Simulation summary

gas-phase reaction PdCp(allyl) + HF → PdCpF + propene by transition-state theory on r2SCAN-D4//PBE0-D3(BJ) (remark: not checked against measurements; the saddle lies below the separated products; a ground state's spin is unsure; the products need a change of spin; the barrier from the reactants' complex may be much higher) → lg(k′/s⁻¹) at 200 °C and 100 Pa coreactant partial pressure, pseudo-first-order -3.6, lg(k′/s⁻¹) at 300 °C and 100 Pa coreactant partial pressure, pseudo-first-order -2.4, lg(k′/s⁻¹) at 400 °C and 100 Pa coreactant partial pressure, pseudo-first-order -1.6